Calculated properties

Task: estimate the HSE06 result for C10H12O2S4W (P-1).
Answer: calculated band-gap energy 1.87 eV

Q: What does HSE06 give for Bi5Nb3O15 (Pnc2)?
A: The calculated band-gap energy is 2.56 eV.

Task: estimate the HSE06 result for C22H32N12O10Zn (P-1).
Answer: calculated band-gap energy 3.82 eV

Q: What does HSE06 give for BiAlTeCl4 (I-4)?
A: The calculated band-gap energy is 2.83 eV.

Q: What does HSE06 give for Eu2AlSbO7 (Imma)?
A: The calculated band-gap energy is 2.47 eV.

Q: What does HSE06 give for CuScSnSe2S (Cmcm)?
A: The calculated band-gap energy is 1.63 eV.

Task: estimate the HSE06 result for Ba2ZnCoO2Te2 (P3m1).
Answer: calculated band-gap energy 2.54 eV

Task: estimate the r2SCAN result for BaGaF5 (C2/c).
Answer: calculated band-gap energy 6.88 eV